Calculated properties

r²SCAN gives NiCr2Te4 [Fd-3m] a net spin moment of 0.7 μ_B/atom.

r²SCAN predicts that Hf4N3 [R3m] has an enthalpy of formation of -1.7 eV/atom.

AMSET without the carriers' screening of phonons (r2SCAN's bands fitted to HSE06's, with spin-orbit coupling) predicts that Sr4BiAsO [I4mm, No. 107] has a ratio of POP to total scattering rate for holes in the pristine crystal at T = 600 K of 97 %, a ratio of the maximum p-type power factor along the best axis to the worst-axis power factor at the same carrier concentration (AMSET, 600 K) of 26.9, a doping-optimised p-type AMSET power factor along the most favourable axis at 600 K of 5.8 μW/(cm K²), an AMSET electrical conductivity at 600 K for a hole concentration of 10¹⁹ cm⁻³ of 26 S/cm and a μp from AMSET at 600 K and 10¹⁹ holes/cm³ of 16 cm²/(V s).

strained cells' stresses (r2SCAN) gives thortveitite-type In2Ge2O7 a P-wave modulus M as provided to AMSET of 222 GPa.

r²SCAN gives AlTa3N4 [Pm-3m, No. 221] a hyperbolic bandwidth of 0.00 eV, a C*ab of 4, a L* colour parameter of 97, a CIELAB a* of -1, a CIELAB b* of 4 and a lowest plasma energy ħω_p over all polarisations of 8.96 eV.

GGA-PBEsol predicts that a (0 1 5)-oriented NbPt2 surface [Immm, No. 71] has a WF of 5.0 eV.

r2SCAN+U gives a (0 0 1)-oriented Ag2CdO4 surface [I4_1/amd, No. 141] an ionization potential of 6.7 eV.

r²SCAN gives Th2Se5 [Pbcn] (temperature: 600, carriers: holes, doping: 19) a ratio of POP to total scattering rate for holes in the pristine crystal at T = 600 K of 66 %, a Fröhlich scattering rate for holes in the pristine material at 600 K of 114.6 per ps, an AMSET electrical conductivity at 600 K for a hole concentration of 10¹⁹ cm⁻³ of 73 S/cm, a hole deformation potential of 5.5 eV and an electronic dielectric constant supplied to AMSET of 19.4.

HSE06 gives Ca3TeO6 [P21/c] a high-frequency dielectric constant of 3.27, a lowest optical phonon frequency at Γ of 100 cm⁻¹ and a max. Gamma-point phonon frequency (incl. LO/TO splitting) of 763 cm⁻¹.

AMSET (on r2SCAN's bands) gives Ge3WO6 [C2/c, No. 15] an electron mobility (μe) in the PD of 6.4 cm²/(V s) and a photodiode hole mobility μh of 4.5 cm²/(V s).

r²SCAN gives Ag2HgSiS4 [I-42m, No. 121] an average volume per atom of 22 Å^3/atom.

r2SCAN+rVV10 gives BaCaZn [P4/nmm, No. 129] a shear modulus G of 11 GPa and a modulus of elasticity of 27 GPa.

r2SCAN+rVV10 gives a (0 0 1)-oriented HgZnTe2 surface [I-42d, No. 122] a surface energy γ of 0.4 J/m2.

r²SCAN gives V10In6C [P-31m] (remark: the magnetic order is undecided) a net spin moment of 0.1 μ_B/atom.

r2SCAN+rVV10 predicts that a (1 0 -1)-oriented Hg2SiF5 surface [P2_1/m, No. 11] has a WF of 6.6 eV.

Meep, on r2SCAN gives Al2Ti7O15 [C2/m] a contrast for dense lines and spaces on the mask of 100 % and a mask-induced best-focus difference between two pitches of 13.7 nm.

r2SCAN+rVV10 predicts that YZnSn [P6_3/mmc, No. 194] has a Drude plasma frequency for E ∥ a of 2.52 eV, a b-axis plasma frequency of 2.52 eV, a plasma frequency along the c axis of 1.74 eV and a ħω_p (largest principal component) of 2.52 eV.

HSE06 predicts that Li11ZrAs5 [Cm] has a theoretical direct gap Eg^dir of 1.60 eV and a bandgap calculated with spin–orbit coupling (SOC) of 1.29 eV.

r²SCAN predicts that NiPdGe [P-62m] has a net spin moment of 0.0 μ_B/atom.

r²SCAN gives MoOs2 [C2/m, No. 12] a bulk elastic modulus of 362 GPa.

phonons alone in r2SCAN, at 300 K gives Hf2ZrC2 [C2/m] a r2SCAN electron mean free path at 300 K of 9.1 nm.

r²SCAN predicts that Ca2InTaO6 [R3] has a net spin moment of 0.0 μ_B/atom.

Boltzmann equation in PBEsol gives GaAlSb2 [R3m] (temperature: 300) a mean κL at 300 K (BTE, PBEsol) of 31.71 W m-1 K-1, a PBEsol Boltzmann-transport lattice thermal conductivity κl along the lowest-κ direction at 300 K of 30.03 W m-1 K-1, a PBEsol-BTE phonon thermal conductivity anisotropy factor (maximum/minimum) at T = 300 K of 1.08, an average phonon linewidth-to-frequency ratio at 300 K from the Boltzmann transport equation with PBEsol of 0.47 % and a relative contribution of phonon coherences to the lattice thermal conductivity at 300 K (BTE, PBEsol) of 0.16 %.

Boltzmann equation in r2SCAN predicts that FeZrSbO6 [P312, No. 149] has a coherence fraction κC/(κP + κC) at 300 K from r2SCAN BTE calculations of 2.80 % and an average phonon linewidth-to-frequency ratio at 300 K from the Boltzmann transport equation with r2SCAN of 1.59 %.

r2SCAN+U with independent particles and HSE06's gap, at long wavelengths predicts that PtVO4 [I4_1md, No. 109] (gap: HSE06, wavelength: 589, thickness: 500) has an index of refraction n(λ → ∞) at the independent-particle level of 2.913 and an IPA birefringence Δn(0) in the static limit of 0.162.

r2SCAN+rVV10 predicts that Sr6Sb3O [Cmc2_1, No. 36] has a density of 4.01 g/cm³, a decomposition energy (negative if stable) of 148 meV atom⁻¹, an atomisation energy per atom of 3.76 eV/atom and a DOS at EF of 0.29 per eV per atom.

r2SCAN+U gives CoTiO3 [R-3, No. 148] a bulk elastic modulus of 194 GPa.

r2SCAN+rVV10 predicts that Os3Te8 [R-3] has a bulk elastic modulus of 81 GPa.

at 0 K, r2SCAN+rVV10 gives BeAl2SiN4 [Pc] a maximum rij^S of 1.77 pm/V, a largest product of refractive index cubed and clamped Pockels coefficient of 16.0 pm/V and a maximum clamped electro-optic figure of merit n³r/ε (ε along the field) of 1.73 pm/V.

Ziman's formula (on r2SCAN's electron-phonon coupling, with PBEsol's spin-orbit correction) predicts that Th5As4Te [C2/m, No. 12] has a r2SCAN phonon-limited temperature coefficient of resistivity α at 300 K with any correction for spin-orbit coupling of 0.346 % per K.

r²SCAN predicts that Hf2NbMn3 [Amm2, No. 38] has a density of 10.09 g/cm³, a decomposition energy (negative if stable) of 45 meV atom⁻¹, an atomisation energy per atom of 4.92 eV/atom and a DOS at EF of 0.87 per eV per atom.

r2SCAN, for one domain at 0 K gives Ga3SiCN3 [Pm] a magnitude of the longitudinal piezoelectric coefficient d33 along c of 0.0 pC/N.